Simulation summary

* Hf2Te3 (P21/m, #11): LDA (remark: doubtful) density of states within about 0.2 eV of the Fermi level 0.364 states/eV per atom